Sc4BBrCl4 [C2/m, no. 12]; GGA-PBEsol; density of states within about 0.4 eV of the Fermi energy: 0.385 states/eV per atom
ScMnCo2C (scandium manganese cobalt carbide) [P2/m, no. 10], neutral vacant C site (Va_C), 30 atoms per supercell; GGA-PBEsol; density of states within about 0.4 eV of the Fermi energy: 0.748 states/eV per atom; spin polarization P close to the Fermi level: -39.48 %; net spin magnetic moment per cell: 15.58 μ_B; largest local magnetic moment (spin contribution): 2.213 μ_B
Ca2ZnO3 [Immm]; LDA+U; electron effective mass: 0.37 m_e
W3MoC4 (tungsten molybdenum carbide) [P-6m2, no. 187], (11-20) surface, 7.2 Å thick layer; r²SCAN (remark: doubtful); density of states within about 0.2 eV of the Fermi energy: 0.350 states/eV per atom